DFT results

Formula & Symmetry & System & Method & Remark & Result \\
\hline
Co3Pt2 & P-3m1 & +0.75% biaxial strain in the (0001) plane & DFT-PBEsol & - & a-axis length 2.651 Å; c 21.02 Å; theoretical density 14.72 g cm⁻³; mean nearest-neighbor separation 2.505 Å; shortest Pt nearest-neighbour distance 2.604 Å; maximum distance from Pt to its first-shell neighbors 2.878 Å \\
δ′-niobium nitride & - & under 1.5 GPa pressure & PBEsol+DMFT & - & largest paramagnetic-state d-shell local moment at long times 0.095 μB; highest instantaneous on-site magnetic moment of the d electrons 1.590 μB; quasiparticle mass enhancement factor m*/m_b 1.102 \\
ZrAg3 & Pm-3m & - & hybrid DFT (HSE06) & doubtful: it includes the strain energy of another functional's geometry & formation enthalpy 0.3 eV per atom \\
chromium nitride & P63/mmc & -3% uniaxial deformation along [1-100], cell otherwise fixed & DFT-PBEsol & - & DOS within ~0.2 eV of E_F 0.631 states/eV per atom; E(ε) − E(0) 15.80 meV atom⁻¹; σ (uniaxial, tension positive) -22.28 GPa \\
ZrTi2GeO8 & Cm & - & DFT (r2SCAN) & - & V/N 12 Å3/atom \\
LaPt4CuGa2 & C2/m & (001) in-plane biaxial strain of +1.5% & SevenNet-l3i5 (machine-learned potential) & - & V/N 18 Å3/atom \\
Pb2AlNbO6 & Fm-3m & using the Ba2AlNbO6 cell parameters & vdW-DF2 & doubtful & hole effective mass (harmonic mean over directions) 0.812 m_e \\
Au2InSn & P4/mmm & - & HSE12s & - & DOS within ~0.2 eV of E_F 0.277 states/eV per atom \\
CdLa5S8 & I-4 & - & BLYP & - & DOS within ~0.4 eV of E_F 0.348 states/eV per atom \\
AuPSe2 & Pm & on the lattice of AuPS2 & vdW-DF3-opt2 & - & DOS within ~0.2 eV of E_F 0.316 states/eV per atom; average electron speed at the Fermi level 3.337 10⁵ m/s \\
LuScSi & I4/mmm & - & MACE-MPA-0 (machine-learned potential) & - & elastic tensor component C44 44.30 GPa; ν_VRH 0.232; longitudinal wave velocity of the polycrystalline aggregate 4.713 km s⁻¹; shear sound speed (polycrystalline) 2.785 km s⁻¹; Θ_D (elastic) 328.3 K \\
Hf3Sn & Pm-3m & - & WC & - & DOS within ~0.2 eV of E_F 1.005 states/eV per atom; average electron speed at the Fermi level 3.096 10⁵ m/s \\
SrBi2O4 & C2/m & -3% biaxial strain in the (100) plane & rev-vdW-DF2 & - & calculated min. direct gap 2.718 eV \\
Ni2SSe2 & R-3m & under 6 GPa pressure & HSEsol & - & DOS within ~0.2 eV of E_F 0.432 states/eV per atom \\
SrFeBi2O6 & R3 & +1% uniaxial strain along [0001] & PBEsol+DMFT & - & largest paramagnetic-state d-shell local moment at long times 4.703 μB; highest instantaneous on-site magnetic moment of the d electrons 4.732 μB \\
CoPt7 & Fm-3m & - & DFT (r2SCAN) & - & formation enthalpy -0.1 eV per atom \\
LaTaN2O & P21/c & - & MACE-MPA-0 (machine-learned potential) & - & bulk modulus B_0 188 GPa \\
RuPdNi2B2 & Fmm2 & - & DFT (r2SCAN) & - & V/N 10 Å3/atom \\
SrTl2As2 & R-3m & - & DFT (LDA) & - & formation enthalpy -0.5 eV per atom \\
Ca2PbI6 & P-31m & - & PBEsol+D3(BJ) & without LO-TO splitting & top zone-centre optical mode 209 cm-1 \\
Mg2Ir4InGe3 & P-4m2 & - & PET-OMat-S (machine-learned potential) & - & bulk modulus B_0 133 GPa \\
Cs4CdZnGe2 & C2/m & (001) in-plane biaxial strain of +1.5% & PET-OMAD-S (machine-learned potential) & - & E(ε) − E(0) 1.318 meV atom⁻¹; half-trace of the in-plane stress tensor (compression negative) 0.364 GPa \\
nickel germanide & C2/m & (001) in-plane biaxial strain of +0.5% & DFT (LDA) & - & DOS within ~0.2 eV of E_F 0.407 states/eV per atom \\
Ca3Hg3As2Sb & P-62m & - & MS1 & doubtful & DOS within ~0.2 eV of E_F 0.264 states/eV per atom \\
Nb2WSi3C6 & P3m1 & - & LAK & - & DOS within ~0.4 eV of E_F 0.269 states/eV per atom \\
Mg2Sn2STe3 & P4mm & - & DFT (r2SCAN) & - & V/N 28 Å3/atom \\
Y2ScAlN4 & C2/m & - & PBE0 & - & calculated min. direct gap 3.017 eV \\
Mo2S2SeTe & - & 2D form, biaxially strained in plane by +1.6% & r2SCAN+rVV10 & doubtful & CBM depth below vacuum 4.6 eV \\
Li2Pb2Se3 & C2/m & - & optB88-vdW & - & V/N 26 Å3/atom \\
barium titanium selenide & P63/mmc & +2% uniaxial deformation along [0001], cell otherwise fixed & DFT (r2SCAN) & doubtful & DOS within ~0.2 eV of E_F 0.221 states/eV per atom \\
D019 WCo3 & P63/mmc & - & HISS & doubtful: the run may have ended in a false, metastable or unconverged electronic or spin state & magnetic moment per atom 1.6 μ_B/atom \\
Cu3AuSn6 & R-3m & uniaxially strained by -3% along [0001] & DFT-PBEsol & - & V/N 21 Å3/atom \\